Calculated properties

At the r2SCAN meta-GGA level, S in an interstitial position in Hf₅Si₃N (space group P6₃/mcm) (remark: with one N atom pushed out of its site, with the framework broken) shows a S binding energy (one added atom) of -0.88 eV.
According to r2SCAN meta-GGA, S in an interstitial position in AlZr₄N₃ (space group P6₃/mmc) has a S binding energy (one added atom) of 0.37 eV, a volume change on inserting one S atom of 12.7 Å3 and a S-induced change in net cell magnetic moment (one atom added) of 0.00 Bohr magnetons.
According to r2SCAN meta-GGA, interstitial S in Hf5Si4 (space group P41212) has a S binding energy (one added atom) of -0.38 eV, a volume change on inserting one S atom of 17.7 Å3 and a S-induced change in net cell magnetic moment (one atom added) of 0.00 Bohr magnetons.
At the r2SCAN meta-GGA level, S in an interstitial position in Fe₅B₂ (space group Cmmm) shows a S binding energy (one added atom) of -2.86 eV, a volume change on inserting one S atom of 19.6 Å3 and a S-induced change in net cell magnetic moment (one atom added) of 0.16 Bohr magnetons.
At the r2SCAN meta-GGA level, interstitial S in Nb3C (space group Pmmn) shows a S binding energy (one added atom) of -0.58 eV, a volume change on inserting one S atom of 16.9 Å3 and a S-induced change in net cell magnetic moment (one atom added) of 0.00 Bohr magnetons.
At the r2SCAN meta-GGA level, S in an interstitial position in Sc₄C₃ (space group I4̄3d) shows a S binding energy (one added atom) of -1.12 eV, a volume change on inserting one S atom of 27.7 Å3 and a S-induced change in net cell magnetic moment (one atom added) of 0.00 Bohr magnetons.
According to r2SCAN+rVV10, a S interstitial in Mg₄Te₃S (space group Pmm2) has a S binding energy (one added atom) of -0.45 eV, a volume change on inserting one S atom of 11.8 Å3 and a S-induced change in net cell magnetic moment (one atom added) of 0.00 Bohr magnetons.
According to r2SCAN meta-GGA, S in an interstitial position in gamma-Nb₄N₃ has a S binding energy (one added atom) of -0.81 eV, a volume change on inserting one S atom of 13.5 Å3 and a S-induced change in net cell magnetic moment (one atom added) of 0.00 Bohr magnetons.
At the r2SCAN meta-GGA level, interstitial S in Ta3Ge (space group P42/n) shows a S binding energy (one added atom) of -0.23 eV, a volume change on inserting one S atom of 13.9 Å3 and a S-induced change in net cell magnetic moment (one atom added) of 0.00 Bohr magnetons.
At the r2SCAN meta-GGA level, S in an interstitial position in CaGdO₂ (space group R3̄m) (remark: with one O atom pushed out of its site, with the framework broken) shows a S binding energy (one added atom) of 0.73 eV.
At the r2SCAN meta-GGA level, interstitial S in ScNi3As2 (space group C2/m) shows a S binding energy (one added atom) of -0.68 eV, a volume change on inserting one S atom of 19.2 Å3 and a S-induced change in net cell magnetic moment (one atom added) of 0.00 Bohr magnetons.
At the r2SCAN meta-GGA level, S in an interstitial position in Ta₂Al₄C₅ (space group R3̄m) shows a S binding energy (one added atom) of -4.69 eV, a volume change on inserting one S atom of 19.4 Å3 and a S-induced change in net cell magnetic moment (one atom added) of 0.00 Bohr magnetons.
According to r2SCAN meta-GGA, interstitial S in Ti3NbC2 (space group R-3m) has a S binding energy (one added atom) of 2.91 eV, a volume change on inserting one S atom of 14.2 Å3 and a S-induced change in net cell magnetic moment (one atom added) of 0.00 Bohr magnetons.
At the r2SCAN meta-GGA level, S in an interstitial position in Sc₃InN₂ (space group P6₃/mmc) (remark: with one N atom pushed out of its site, with the framework broken) shows a S binding energy (one added atom) of -0.24 eV.
At the r2SCAN meta-GGA level, S in an interstitial position in Ti₂InN MAX phase (remark: with the framework broken) shows a S binding energy (one added atom) of -2.48 eV.
At the r2SCAN meta-GGA level, S in an interstitial position in Sc₃GeN₂ (space group P6₃/mmc) shows a S binding energy (one added atom) of -0.30 eV, a volume change on inserting one S atom of 12.4 Å3 and a S-induced change in net cell magnetic moment (one atom added) of 0.00 Bohr magnetons.
According to r2SCAN meta-GGA, interstitial S in La2Ir2Si (space group C2/c) has a S binding energy (one added atom) of 1.31 eV, a volume change on inserting one S atom of 20.5 Å3 and a S-induced change in net cell magnetic moment (one atom added) of 0.00 Bohr magnetons.
According to r2SCAN meta-GGA, S in an interstitial position in Fe₃AlSi₂ (space group P4/mmm) has a S binding energy (one added atom) of -4.55 eV, a volume change on inserting one S atom of 21.7 Å3 and a S-induced change in net cell magnetic moment (one atom added) of 0.00 Bohr magnetons.
At the r2SCAN+rVV10 level, interstitial S in AgCu2SbTe4 (space group I-42m) (remark: with the framework broken) shows a S binding energy (one added atom) of -0.99 eV.
At the r2SCAN meta-GGA level, interstitial S in FeAl3Si2 (space group Pbcn) shows a S binding energy (one added atom) of -0.59 eV, a volume change on inserting one S atom of 20.1 Å3 and a S-induced change in net cell magnetic moment (one atom added) of 0.00 Bohr magnetons.
At the r2SCAN meta-GGA level, interstitial S in Cu23Ag17 (space group P1) shows a S binding energy (one added atom) of -0.30 eV, a volume change on inserting one S atom of 22.9 Å3 and a S-induced change in net cell magnetic moment (one atom added) of 0.00 Bohr magnetons.
At the r2SCAN meta-GGA level, interstitial S in Zn2Sn2As3N (space group C2) shows a S binding energy (one added atom) of -0.63 eV, a volume change on inserting one S atom of 21.3 Å3 and a S-induced change in net cell magnetic moment (one atom added) of 0.00 Bohr magnetons.
According to r2SCAN meta-GGA, interstitial S in Tb4Pb2C (space group I4/mmm) (remark: 4f moments left out) has a S binding energy (one added atom) of 1.44 eV, a volume change on inserting one S atom of 12.6 Å3 and a S-induced change in net cell magnetic moment (one atom added) of 0.00 Bohr magnetons.
According to r2SCAN meta-GGA, S in an interstitial position in Mg₆In₂N (space group P4/mmm) has a S binding energy (one added atom) of 1.44 eV, a volume change on inserting one S atom of 21.1 Å3 and a S-induced change in net cell magnetic moment (one atom added) of 0.00 Bohr magnetons.